AM05 predicts that zincblende silver monobromide has a B0 of 32 GPa. In the lab, AgBr (Fm-3m) shows a bulk modulus of 40.7 GPa (298 K, adiabatic).

DFT-PBEsol predicts that ordered Sn0.5Si0.5O2 (P21, no. 4) has a static dielectric constant κ of 8.6.